First-principles data

rVV10 predicts that TiGaAl2Sb2As2 (Pmm2) (4 + 4 superlattice) (remark: doubtful) has a density of states within about 0.4 eV of the Fermi energy of 0.432 states/eV per atom and an electron spin polarization in an energy window around E$_{F}$ of 74.30 %.
SevenNet-l3i5 (machine-learned potential) gives Co$_{2}$Ni$_{2}$Si$_{3}$Ge (P1) (2/2 superlattice) (remark: doubtful: it relaxed to a cell whose proportions differ from the given one's by over 8%) an isotropic shear modulus μ (Hill approximation) of 45.64 GPa and a modulus of elasticity (Hill average) of 125.2 GPa.
DFT-r2SCAN predicts that a 2D sheet of GeSb$_{2}$Se$_{4}$ (remark: doubtful) has a valence band maximum below the vacuum level of 5.8 eV.
PBE+D4 predicts that a 2D sheet of InSe (bilayer, 180° twist, Se on top of Se) has a valence band maximum below the vacuum level of 5.7 eV.